DFT results

crystal & symmetry & theory & largest atomic magnetic moment [μ_B] & saturation magnetisation μ_0M_s [T] & ferromagnetic stabilization energy relative to the lowest competing magnetic order [meV per magnetic atom] \\
\hline
Li14MnN5 & Cmmm, orthorhombic & PBE0 & 3.31 & 0.00 & -162 \\